First-principles data

Q: What does one-shot HSE06 on r2SCAN+rVV10 orbitals and geometries give for a vacuum-separated HfO2 (110) slab containing 8 cation layers and constructed from the monoclinic structure (space group P21/c) (at +3% biaxial strain, bare) (remark: this method missed its lab check; the k-mesh can miss a band edge)?
A: The E_vac − E_VBM(bulk) averaged over both surfaces is 6.87 eV.

Q: What does one-shot HSE06 on r2SCAN+rVV10 orbitals and geometries give for an unsupported 6-cation-layer (010) slab cleaved from ferroelectric o-Hf0.5Zr0.5O2 (Pca21) (polar axis c, Hf and Zr in alternate planes, with 1 HF taken up on each face per 27 Å² cell) (remark: not checked against measurements; sensitive to the arrangement of H; the k-mesh can miss a band edge)?
A: The mean ionization potential (IP) of the top and bottom surfaces is 9.00 eV, the electron affinity χ (two-surface average) is 3.27 eV and the calculated VBM–CBM gap (counting any surface states) is 5.73 eV.

Task: estimate the one-shot HSE06 on r2SCAN+rVV10 orbitals and geometries result for a vacuum-separated ZrO2 (100) slab containing 6 cation layers and constructed from the monoclinic structure (space group P21/c) (with 2 NH3 taken up on each face per 28 Å² cell) (remark: not checked against measurements; sensitive to the arrangement of H; the k-mesh can miss a band edge).
Answer: mean ionization potential (IP) of the top and bottom surfaces 5.28 eV